DFT (r2SCAN) run on N-doped antipolar Pbca ZrO2 (3.12% of anion sites) with charge-compensating vacancies on 1.56% of the O sites, variable-cell relaxation to zero stress, Zr32O61N2 supercell (remark: not checked against measurements) finished: shortest edge of the pseudocubic cell = 5.052 Å, middle edge of the pseudocubic cell = 5.118 Å, longest edge of the pseudocubic cell = 5.266 Å
DFT (r2SCAN) run on centrosymmetric orthorhombic (Pbcn) HfO2 with Cd dopants on 6.25% of the metal sites and dopant-compensating vacancies on 3.12% of the O sites, relaxed lattice parameters and positions (zero stress), one Hf30Cd2O62 SQS, no configurational averaging (remark: not checked against measurements) finished: shortest edge of the pseudocubic cell = 4.915 Å, middle edge of the pseudocubic cell = 5.246 Å, longest edge of the pseudocubic cell = 5.758 Å
r2SCAN+rVV10 run on P21/c Hf0.5Zr0.5O2 with 6.25% of the cations replaced by Ca, charge-balanced by O vacancies at 3.12% site concentration, in-plane cell vectors of the polar phase's (111) plane scaled by +2% biaxial strain, own orientation of lowest energy, one special quasi-random Hf15Zr15Ca2O62 cell (remark: not checked against measurements) finished: shortest edge of the pseudocubic cell = 4.973 Å, middle edge of the pseudocubic cell = 5.138 Å, longest edge of the pseudocubic cell = 5.329 Å
DFT (PBEsol) run on t-phase HfO2 (space group P42/nmc) with 6.25 cation% Y and 6.25 cation% Ta, in-plane cell vectors of the polar phase's (001) plane scaled by -2% biaxial strain, own orientation of lowest energy, one special quasi-random Hf28Y2Ta2O64 cell (remark: not checked against measurements; the tetragonal cell is distorted, and is tetragonal only on average) finished: shortest edge of the pseudocubic cell = 4.929 Å, middle edge of the pseudocubic cell = 5.130 Å, longest edge of the pseudocubic cell = 5.256 Å
DFT (LDA) run on m-ZrO2 (space group P21/c) with substitutional Y at 6.25% and Ga at 6.25% of cation sites plus charge-compensating vacancies at 3.12% of O sites, relaxed lattice parameters and positions (zero stress), one Zr28Y2Ga2O62 SQS, no configurational averaging (remark: not checked against measurements) finished: shortest edge of the pseudocubic cell = 5.114 Å, middle edge of the pseudocubic cell = 5.166 Å, longest edge of the pseudocubic cell = 5.233 Å
DFT (LDA) run on antipolar Pbca Hf0.5Zr0.5O2 co-doped with 12.5% Al and 6.25% Ce on the cation sublattice and charge-compensated by 3.12% vacancies on the O sublattice, relaxed lattice parameters and positions (zero stress), one Hf13Zr13Al4Ce2O62 SQS, no configurational averaging (remark: not checked against measurements) finished: shortest edge of the pseudocubic cell = 4.971 Å, middle edge of the pseudocubic cell = 5.005 Å, longest edge of the pseudocubic cell = 5.148 Å
DFT (PBEsol) run on polar o-phase of HfO2 (Pca2₁), ε_xx = ε_yy = +2% referred to the polar phase's (111) plane, this phase's own lowest-energy orientation (remark: not checked against measurements) finished: shortest edge of the pseudocubic cell = 5.059 Å, middle edge of the pseudocubic cell = 5.073 Å, longest edge of the pseudocubic cell = 5.277 Å
r2SCAN+rVV10 run on P42/nmc-phase HfO2 with 6.25% Y cation substitution, charge-compensated by vacancies on 1.56% of O sites, plus uncompensated vacancies on another 1.56% of O sites, relaxed lattice parameters and positions (zero stress), one Hf30Y2O62 SQS, no configurational averaging (remark: not checked against measurements; the tetragonal cell is distorted, and is tetragonal only on average) finished: shortest edge of the pseudocubic cell = 5.074 Å, middle edge of the pseudocubic cell = 5.077 Å, longest edge of the pseudocubic cell = 5.160 Å
hybrid DFT (HSE06) run on t-HfO2 (space group P42/nmc) co-doped with 3.12% Y and 3.12% Sc on cation sites plus 1.56% compensating V_O per O site, relaxed lattice parameters and positions (zero stress), one Hf30YScO63 SQS, no configurational averaging (remark: not checked against measurements; the tetragonal cell is distorted, and is tetragonal only on average) finished: shortest edge of the pseudocubic cell = 5.075 Å, middle edge of the pseudocubic cell = 5.102 Å, longest edge of the pseudocubic cell = 5.201 Å
r2SCAN+rVV10 run on monoclinic HfO2 (P21/c) alloyed with Sn at 12.5% of the metal sites, relaxed lattice parameters and positions (zero stress), one Hf28Sn4O64 SQS, no configurational averaging (remark: not checked against measurements) finished: shortest edge of the pseudocubic cell = 5.093 Å, middle edge of the pseudocubic cell = 5.167 Å, longest edge of the pseudocubic cell = 5.279 Å
DFT (r2SCAN) run on P42/nmc-phase ZrO2 with 6.25% Sc cation substitution, charge-compensated by vacancies on 1.56% of O sites, plus uncompensated vacancies on another 3.12% of O sites, relaxed lattice parameters and positions (zero stress), one Zr30Sc2O61 SQS, no configurational averaging (remark: not checked against measurements) finished: shortest edge of the pseudocubic cell = 5.085 Å, middle edge of the pseudocubic cell = 5.086 Å, longest edge of the pseudocubic cell = 5.192 Å
DFT (LDA) run on monoclinic (P21/c) ZrO2 with La on 6.25% of the cation sites and compensating vacancies on 1.56% of the O sites, clamped to the polar phase's (001) plane at +1% biaxial strain, in its own lowest orientation, one quasi-random Zr30La2O63 cell (remark: not checked against measurements) finished: shortest edge of the pseudocubic cell = 5.092 Å, middle edge of the pseudocubic cell = 5.210 Å, longest edge of the pseudocubic cell = 5.291 Å